{"compound": "Pu2PoO6", "space_group": "P-3m1", "method": "r²SCAN", "unsigned on-site spin magnetic moment (Pu, w/ SOC) [μB]": 3.46}
{"compound": "stannite Cu2ZnGeS4", "measured": "band gap = 2.25 eV (stannite, 300 K, direct)", "method": "HSE06", "calculated band gap [eV]": 1.6}
{"compound": "RbNaOs2O8", "space_group": "C2/m", "method": "HSE06", "magnitude of the largest Os magnetic moment within atomic spheres [μB]": 0.33, "magnitude of the largest O magnetic moment within atomic spheres [μB]": 0.11}
{"compound": "MgNb2C", "space_group": "P63/mmc", "method": "r²SCAN", "average Bader charge of Mg [e]": 1.37, "average Bader charge of Nb [e]": 0.28, "average Bader charge of C [e]": -1.92}
{"compound": "Ga2TaSbO8", "space_group": "Cmmm", "method": "HSE06", "calculated band gap [eV]": 3.5}
{"compound": "C15H13Cl2N5Zn", "space_group": "C2/c", "method": "r2SCAN+rVV10", "me*[010] [m_e]": 4.5, "electron effective mass at 11° from [101] [m_e]": 6.8, "electron effective mass at 20° from [10−1] [m_e]": 24}
{"compound": "Ag2CrO2", "space_group": "P-3m1", "method": "r2SCAN+U", "Ag 4d projected DOS at the Fermi level (states/eV per Ag atom)": 0.051, "Cr 3d projected DOS at the Fermi level (states/eV per Cr atom)": 0.61, "O 2p projected DOS at the Fermi level (states/eV per O atom)": 0.24}
{"compound": "FrMnBr3", "space_group": "P63/mmc", "method": "r2SCAN+U+rVV10", "total magnetic moment per atom [μB per atom]": 0.0}
{"compound": "Ba2LuO4", "space_group": "I4/mmm", "method": "r²SCAN", "principal component of the electric field gradient at the barium site [×10²¹ V/m²]": -6.63, "EFG asymmetry (Ba)": 0.00, "Ba quadrupolar coupling constant CQ (absolute value) [MHz]": 37.8, "max. NQR freq. (Ba) [MHz]": 18.9, "principal component of the electric field gradient at the lutetium site [×10²¹ V/m²]": 13.8, "EFG asymmetry (Lu)": 0.00}
{"compound": "Pt12CuSn3", "space_group": "P4/mmm", "method": "r²SCAN", "interband imaginary permittivity ε″ at 0.5 eV": 50, "interband imaginary permittivity ε″ at 0.75 eV": 29, "interband imaginary permittivity ε″ at 1 eV": 32, "interband imaginary permittivity ε″ at 1.25 eV": 39, "interband imaginary permittivity ε″ at 1.5 eV": 47, "interband imaginary permittivity ε″ at 2 eV": 33}
{"compound": "Sr3VSi2O8", "space_group": "P-3m1", "method": "r2SCAN+U", "Curie–Weiss temperature [K]": -19}
{"compound": "Th2CP", "space_group": "R-3m", "method": "r²SCAN", "interband imaginary permittivity ε″ at 0.5 eV": 35, "interband imaginary permittivity ε″ at 0.75 eV": 13, "interband imaginary permittivity ε″ at 1 eV": 5.2, "interband imaginary permittivity ε″ at 1.25 eV": 3.0, "interband imaginary permittivity ε″ at 1.5 eV": 4.1, "interband imaginary permittivity ε″ at 2 eV": 8.6}
{"compound": "Ca3Ga2Sn4", "space_group": "C2/m", "method": "r²SCAN", "first-neighbor distance r(Ga–Sn) [Å]": 2.76, "first-neighbor distance r(Ca–Sn) [Å]": 3.13, "first-neighbor distance r(Ca–Ga) [Å]": 3.28}
{"compound": "La2Pt4AuSn3", "space_group": "P-4m2", "method": "r²SCAN", "bare conduction-electron plasma energy Ep [eV]": 4.14, "minimum unscreened plasma energy over polarizations [eV]": 2.50, "ħω of the lowest plasmon [eV]": 11.80, "Q_LSP (−ε′/ε″) at 633 nm": 0.03, "αs (opaque sample) [%]": 43, "fraction of daylight transmitted by a 10-nm-thick film [%]": 32}
{"compound": "Y2NiAuAl4", "space_group": "Amm2", "method": "r²SCAN", "bare conduction-electron plasma energy Ep [eV]": 3.56, "minimum unscreened plasma energy over polarizations [eV]": 2.59, "ħω of the lowest plasmon [eV]": 14.70, "Q_LSP (−ε′/ε″) at 633 nm": 0.03, "αs (opaque sample) [%]": 45, "fraction of daylight transmitted by a 10-nm-thick film [%]": 21}
{"compound": "Li2AgOsCl8", "space_group": "P-1", "method": "r2SCAN+rVV10", "electron effective mass at 5° from [1−10] [m_e]": 3.7, "electron effective mass at 7° from [01−1] [m_e]": 11}
{"compound": "CsLiNbCl6", "space_group": "P-31c", "method": "r2SCAN+rVV10", "ΔE_hull [meV atom⁻¹]": 68, "cohesive energy Ec [eV atom⁻¹]": 3.78, "volumetric mass density [g/cm³]": 2.67}
{"compound": "MoSeS", "space_group": "P-3m1", "method": "r2SCAN+rVV10 shifted to the HSE06 gap", "n∞": 3.54, "electronic contribution to the dielectric constant": 12.5, "n at 589 nm": 4.59, "Δn (long-wavelength limit)": 0.775, "birefringence at a wavelength of 589 nm": 1.815, "photon energy hν at the 1 per micron onset of direct absorption [eV]": 1.96}
{"compound": "La2NiRh4Ge3", "space_group": "P-4m2", "method": "r²SCAN", "n(La 5d) per atom summed over filled states": 2.1, "La 5d-band center vs. EF (occupied states) [eV]": -2.72, "n(La 4f) per atom summed over filled states": 0.2, "La 4f-band center vs. EF (occupied states) [eV]": -1.99, "n(Ni 3d) per atom summed over filled states": 8.8, "Ni 3d-band center vs. EF (occupied states) [eV]": -1.73}
{"compound": "Bi2CuSnS5", "space_group": "Cmc21", "method": "r²SCAN", "average Bader charge of Bi [e]": 1.30, "average Bader charge of Cu [e]": 0.57, "average Bader charge of Sn [e]": 1.32, "average Bader charge of S [e]": -0.90}
{"compound": "Li2SrCaBi2", "space_group": "P-3m1", "method": "r2SCAN+SOC", "spin-orbit-induced spin splitting in the valence band [meV]": 0.00, "linear-in-k valence-band spin-splitting parameter [eV Å]": 0.00, "energy separation of the spin-split conduction bands [meV]": 0.00, "spin-splitting coefficient αCB [eV Å]": 0.00}
{"compound": "RbSrSb", "space_group": "Pnma", "method": "r2SCAN+rVV10", "hole mass along the a-axis [m_e]": 4.0, "c-axis hole effective mass [m_e]": 4.2, "mh* along b [m_e]": 4.3}
{"compound": "CaNiAl3", "space_group": "Pnma", "method": "r²SCAN", "Ni quadrupolar coupling constant CQ (absolute value) [MHz]": 8.13, "max. NQR freq. (Ni) [MHz]": 4.66}
{"compound": "C8H6O4S2W", "space_group": "P-1", "method": "r2SCAN+rVV10", "average Bader charge of W [e]": 1.68, "average Bader charge of H [e]": 0.04, "average Bader charge of C [e]": 0.41, "average Bader charge of O [e]": -1.16, "average Bader charge of S [e]": -0.26}
{"compound": "Pb2O3", "space_group": "P21/c", "method": "r²SCAN", "bulk-to-shear modulus ratio": 2.09, "longitudinal wave velocity [km s⁻¹]": 3.60, "transverse wave speed cT [km s⁻¹]": 1.94, "average sound speed v_avg [km s⁻¹]": 2.17, "Debye temperature θD [K]": 258, "minimal lattice thermal conductivity (k_min) [W m⁻¹ K⁻¹]": 0.67}
{"compound": "Cs2LiScAs2", "space_group": "Ibam", "method": "r2SCAN+rVV10", "hole mass along the a-axis [m_e]": 0.53, "c-axis hole effective mass [m_e]": 0.78, "mh* along b [m_e]": 26}
{"compound": "HfTiO4", "space_group": "I-4m2", "measured": "HfTiO4 (orthorhombic, Pbcn): refractive index = 2.08 (film, at 550 nm, as deposited, XPS Hf:Ti 0.48:0.52)", "method": "r2SCAN shifted to the HSE06 gap", "n∞": 2.11, "electronic contribution to the dielectric constant": 4.47, "n at 589 nm": 2.18, "Δn (long-wavelength limit)": 0.064, "birefringence at a wavelength of 589 nm": 0.088, "νd": 23}
{"compound": "WFe4Ir", "space_group": "F-43m", "method": "r²SCAN", "unscreened plasma frequency [eV]": 3.40, "root mean square (RMS) electron velocity on the Fermi surface [×10⁵ m/s]": 2.96, "ρ·λ [×10⁻¹⁶ Ω m²]": 13.3, "current spin polarisation P [%]": 8}
{"compound": "KBaUCl6", "space_group": "P-31c", "method": "r2SCAN+U", "effective mass of electrons in the (001) plane [m_e]": 10, "electron effective mass along the c axis [m_e]": 9.6}
{"compound": "SrGaTeO5", "space_group": "C2/c", "method": "r²SCAN", "interband imaginary permittivity ε″ at 0.5 eV": 13, "interband imaginary permittivity ε″ at 0.75 eV": 3.0, "interband imaginary permittivity ε″ at 1 eV": 1.2, "interband imaginary permittivity ε″ at 1.25 eV": 0.69, "interband imaginary permittivity ε″ at 1.5 eV": 0.49, "interband imaginary permittivity ε″ at 2 eV": 0.06}
{"compound": "Ge4SbTe5", "space_group": "Immm", "method": "r2SCAN+rVV10", "atomic volume [Å^3/atom]": 27}
{"compound": "ZrMn2SiC", "space_group": "Cmcm", "method": "r²SCAN", "bulk modulus [GPa]": 163}